Calculated properties

orthorhombic Ac2Al2Ge (space group Cmcm)
functional: r²SCAN
electrons per atom (filled shells, Ge 4s): 1.3
band centre from the Fermi level (filled shells, Ge 4s): -8.51 eV
electrons per atom (filled shells, Ge 4p): 2.9
band centre from the Fermi level (filled shells, Ge 4p): -2.36 eV

tetragonal Mn2Ni9Ga (space group P4/mmm)
functional: r²SCAN
electrons per atom (filled shells, Mn 3d): 5.7
band centre from the Fermi level (filled shells, Mn 3d): -2.58 eV
electrons per atom (filled shells, Ni 3d): 8.8
band centre from the Fermi level (filled shells, Ni 3d): -2.10 eV
electrons per atom (filled shells, Ga 4s): 1.3
band centre from the Fermi level (filled shells, Ga 4s): -7.56 eV

tetragonal LaYAu2 (space group P4/mmm)
functional: r²SCAN
electrons per atom (filled shells, La 5d): 2.3
band centre from the Fermi level (filled shells, La 5d): -2.70 eV
electrons per atom (filled shells, La 4f): 0.2
band centre from the Fermi level (filled shells, La 4f): -2.21 eV
electrons per atom (filled shells, Y 4d): 2.0
band centre from the Fermi level (filled shells, Y 4d): -2.32 eV

monoclinic Cd2SbP2I (space group C2/c)
functional: r2SCAN+rVV10
electrons per atom (filled shells, I 5p): 5.6
band centre from the valence band top (filled shells, I 5p): -2.26 eV

monoclinic PaOAt3 (space group C2/m)
functional: r2SCAN+rVV10
electrons per atom (filled shells, At 6p): 5.0
band centre from the valence band top (filled shells, At 6p): -1.76 eV

triclinic C20H22CdN8O6 (space group P-1)
functional: r2SCAN+rVV10
electrons per atom (filled shells, N 2p): 3.0
band centre from the valence band top (filled shells, N 2p): -4.65 eV
electrons per atom (filled shells, H 1s): 0.7
band centre from the valence band top (filled shells, H 1s): -5.59 eV

tetragonal Li4TaO4 (space group I4/m)
functional: r²SCAN
electrons per atom (filled shells, Ta 5d): 2.7
band centre from the Fermi level (filled shells, Ta 5d): -3.98 eV
electrons per atom (filled shells, O 2p): 5.2
band centre from the Fermi level (filled shells, O 2p): -3.34 eV

monoclinic NiZr6N3 (space group P2_1/m)
functional: r²SCAN
electrons per atom (filled shells, Ni 3d): 8.8
band centre from the Fermi level (filled shells, Ni 3d): -2.09 eV
electrons per atom (filled shells, Zr 4d): 2.8
band centre from the Fermi level (filled shells, Zr 4d): -2.37 eV
electrons per atom (filled shells, N 2p): 4.1
band centre from the Fermi level (filled shells, N 2p): -4.91 eV

monoclinic PbCuPuS3 (space group P2_1/m)
functional: r²SCAN
electrons per atom (filled shells, Pb 6s): 1.9
band centre from the valence band top (filled shells, Pb 6s): -8.08 eV
electrons per atom (filled shells, Pb 6p): 1.4
electrons per atom (filled shells, Cu 3d): 9.7
band centre from the valence band top (filled shells, Cu 3d): -2.57 eV
electrons per atom (filled shells, Pu 6d): 2.2

tetragonal LaPdSiN (space group P4/nmm)
functional: r²SCAN
electrons per atom (filled shells, La 5d): 1.7
band centre from the Fermi level (filled shells, La 5d): -3.17 eV
electrons per atom (filled shells, La 4f): 0.2
band centre from the Fermi level (filled shells, La 4f): -2.56 eV
electrons per atom (filled shells, Pd 4d): 9.2
band centre from the Fermi level (filled shells, Pd 4d): -4.22 eV

monoclinic Tl3CeSb2Se6 (space group C2/m)
functional: r2SCAN+rVV10
electrons per atom (filled shells, Sb 5s): 1.9
band centre from the valence band top (filled shells, Sb 5s): -8.83 eV
electrons per atom (filled shells, Sb 5p): 2.4
electrons per atom (filled shells, Se 4p): 4.5
band centre from the valence band top (filled shells, Se 4p): -3.04 eV

C18H6S3 (space group P21)
functional: r2SCAN+rVV10
electrons per atom (filled shells, C 2p): 3.0
electrons per atom (filled shells, H 1s): 0.7
band centre from the valence band top (filled shells, H 1s): -6.54 eV
electrons per atom (filled shells, S 3p): 4.0
band centre from the valence band top (filled shells, S 3p): -3.82 eV

Mg2AgGaAl (space group P21/m)
functional: r²SCAN
electrons per atom (filled shells, Al 3p): 2.5
band centre from the Fermi level (filled shells, Al 3p): -3.81 eV

orthorhombic BaCu5As3 (space group Cmcm)
functional: r²SCAN
electrons per atom (filled shells, Ba 5p): 6.0
band centre from the Fermi level (filled shells, Ba 5p): -13.57 eV
electrons per atom (filled shells, Cu 3d): 9.7
band centre from the Fermi level (filled shells, Cu 3d): -3.12 eV
electrons per atom (filled shells, As 4s): 1.7
band centre from the Fermi level (filled shells, As 4s): -11.42 eV

tetragonal Pd9InGa2 (space group P4/mmm)
functional: r²SCAN
electrons per atom (filled shells, Ga 4s): 1.2
band centre from the Fermi level (filled shells, Ga 4s): -6.47 eV
electrons per atom (filled shells, Ga 4p): 1.9
band centre from the Fermi level (filled shells, Ga 4p): -3.83 eV

ScZrFeSi2 (space group C2/m)
functional: r²SCAN
electrons per atom (filled shells, Si 3p): 3.1
band centre from the Fermi level (filled shells, Si 3p): -3.21 eV

Tl2TmF5 (space group Immm)
functional: r²SCAN
electrons per atom (filled shells, Tl 6s): 1.8
band centre from the valence band top (filled shells, Tl 6s): -2.08 eV
electrons per atom (filled shells, Tl 6p): 0.4
band centre from the valence band top (filled shells, Tl 6p): -2.89 eV
electrons per atom (filled shells, Tm 5d): 1.0
band centre from the valence band top (filled shells, Tm 5d): -3.70 eV

hexagonal PbTe (space group P6_3/mmc)
functional: r2SCAN+rVV10
electrons per atom (filled shells, Pb 6s): 1.9
band centre from the valence band top (filled shells, Pb 6s): -7.68 eV
electrons per atom (filled shells, Pb 6p): 1.8
electrons per atom (filled shells, Te 5s): 1.8
band centre from the valence band top (filled shells, Te 5s): -10.58 eV
electrons per atom (filled shells, Te 5p): 4.4

tetragonal NbNiIrGa (space group I-4m2)
functional: r²SCAN
electrons per atom (filled shells, Nb 4d): 4.3
band centre from the Fermi level (filled shells, Nb 4d): -3.38 eV
electrons per atom (filled shells, Ni 3d): 8.8
band centre from the Fermi level (filled shells, Ni 3d): -2.39 eV
electrons per atom (filled shells, Ir 5d): 7.9
band centre from the Fermi level (filled shells, Ir 5d): -3.63 eV

monoclinic Li2AgP2O7 (space group C2/c)
functional: r²SCAN
electrons per atom (filled shells, Ag 4d): 9.4
band centre from the valence band top (filled shells, Ag 4d): -3.11 eV
electrons per atom (filled shells, P 3p): 1.1
band centre from the valence band top (filled shells, P 3p): -5.80 eV
electrons per atom (filled shells, O 2p): 5.1
band centre from the valence band top (filled shells, O 2p): -3.52 eV

hexagonal U3NbSb5 (space group P6_3/mcm)
functional: r2SCAN+rVV10
electrons per atom (filled shells, U 6d): 2.6
electrons per atom (filled shells, U 5f): 3.1
band centre from the Fermi level (filled shells, U 5f): -0.83 eV
electrons per atom (filled shells, Nb 4d): 4.3
band centre from the Fermi level (filled shells, Nb 4d): -2.53 eV
electrons per atom (filled shells, Sb 5s): 1.4

ZrIrPt2 (space group P4/mmm)
functional: r²SCAN
electrons per atom (filled shells, Zr 4d): 3.0
band centre from the Fermi level (filled shells, Zr 4d): -3.65 eV
electrons per atom (filled shells, Ir 5d): 8.0
band centre from the Fermi level (filled shells, Ir 5d): -2.87 eV
electrons per atom (filled shells, Pt 5d): 8.9
band centre from the Fermi level (filled shells, Pt 5d): -3.89 eV

monoclinic La3Ni2Au4 (space group C2/m)
functional: r²SCAN
electrons per atom (filled shells, La 5d): 2.2
band centre from the Fermi level (filled shells, La 5d): -2.70 eV
electrons per atom (filled shells, La 4f): 0.2
band centre from the Fermi level (filled shells, La 4f): -2.23 eV
electrons per atom (filled shells, Ni 3d): 8.9
band centre from the Fermi level (filled shells, Ni 3d): -1.30 eV

cubic Pr3Pt3Sb4 (space group I-43d)
functional: r²SCAN
electrons per atom (filled shells, Pr 5d): 2.2
band centre from the Fermi level (filled shells, Pr 5d): -2.40 eV
electrons per atom (filled shells, Pt 5d): 9.0
band centre from the Fermi level (filled shells, Pt 5d): -3.26 eV
electrons per atom (filled shells, Sb 5s): 1.6
band centre from the Fermi level (filled shells, Sb 5s): -9.35 eV

orthorhombic Eu3Pd4P4 (space group Pmmm)
functional: r²SCAN
electrons per atom (filled shells, Eu 5d): 1.7
electrons per atom (filled shells, Eu 4f): 6.8
band centre from the Fermi level (filled shells, Eu 4f): -0.28 eV
electrons per atom (filled shells, Pd 4d): 9.2
band centre from the Fermi level (filled shells, Pd 4d): -3.44 eV
electrons per atom (filled shells, P 3p): 3.6

rhombohedral LaSc2Ir9 (space group R-3m)
functional: r²SCAN
electrons per atom (filled shells, La 5d): 2.3
band centre from the Fermi level (filled shells, La 5d): -3.19 eV
electrons per atom (filled shells, La 4f): 0.2
band centre from the Fermi level (filled shells, La 4f): -2.04 eV
electrons per atom (filled shells, Sc 3d): 1.7
band centre from the Fermi level (filled shells, Sc 3d): -2.47 eV

monoclinic K2Cu3PdF12 (space group C2)
functional: r2SCAN+U
electrons per atom (filled shells, F 2p): 5.7
band centre from the valence band top (filled shells, F 2p): -2.90 eV

tetragonal Zr2NiRuBi2 (space group I-42d)
functional: r²SCAN
electrons per atom (filled shells, Bi 6s): 1.6
band centre from the valence band top (filled shells, Bi 6s): -11.50 eV
electrons per atom (filled shells, Bi 6p): 3.6
band centre from the valence band top (filled shells, Bi 6p): -3.35 eV

PdC10N2H10Cl6 (space group P-1)
functional: r2SCAN+rVV10
electrons per atom (filled shells, C 2p): 2.6
band centre from the valence band top (filled shells, C 2p): -5.74 eV
electrons per atom (filled shells, Cl 3p): 5.4
band centre from the valence band top (filled shells, Cl 3p): -2.48 eV

tetragonal Sc2FeAl8 (space group P4/mmm)
functional: r²SCAN
electrons per atom (filled shells, Sc 3d): 2.2
band centre from the Fermi level (filled shells, Sc 3d): -2.10 eV
electrons per atom (filled shells, Fe 3d): 7.1
band centre from the Fermi level (filled shells, Fe 3d): -2.01 eV
electrons per atom (filled shells, Al 3p): 2.2
band centre from the Fermi level (filled shells, Al 3p): -3.56 eV

tetragonal TiMn2Co5 (space group I4/mmm)
functional: r²SCAN
electrons per atom (filled shells, Ti 3d): 3.0
band centre from the Fermi level (filled shells, Ti 3d): -2.78 eV
electrons per atom (filled shells, Mn 3d): 5.7
band centre from the Fermi level (filled shells, Mn 3d): -2.39 eV
electrons per atom (filled shells, Co 3d): 7.8
band centre from the Fermi level (filled shells, Co 3d): -2.68 eV

rhombohedral KTlAl2Br8 (space group R-3)
functional: r2SCAN+rVV10
electrons per atom (filled shells, Br 4p): 5.4
band centre from the valence band top (filled shells, Br 4p): -1.22 eV